Calculated properties

SiF3 adsorbed on the Ir (111) facet | optB88-vdW//rev-vdW-DF2 (remark: the same calculation in rev-vdW-DF2 missed its lab check) | energy of formation from HF(g), SiH4(g) and H2(g) -5.33 eV
interstitial O in amorphous Ga-Zn oxide (Ga:Zn = 1:5), at a site where it rests at charge 0 as a peroxide ion, with O bonded to Zn at 2.01 Å, Zn at 2.05 Å, Zn at 2.08 Å, and O bonded to Zn at 2.00 Å, Zn at 2.14 Å, Fermi level at the conduction band minimum, against ½O2 | r²SCAN (remark: a learned potential made the glass; not checked against measurements, and a related check on crystals missed; a single hole may be bound too weakly; one site in one model; a lower form of another sort isn't counted) | energy required to form the defect in charge state -1 -0.04 eV
O-site vacancy in amorphous quaternary In–Ga–Zn–O, In:Ga:Zn = 2:1:1, 3-site average, 1 In + 2 Ga around O, E_F = E_CBM, chemical potential from ½O2 | HSE (remark: a learned potential made the glass; not checked against measurements) | energy required to form the defect in charge state +2 3.16 eV
CCHCHC on the Si-terminated C49-TiSi2(021) surface (a < c < b) | optB88-vdW//rev-vdW-DF2 (remark: the same calculation in rev-vdW-DF2 missed its lab check) | E_form using CH4 gas and H2 gas as references 4.75 eV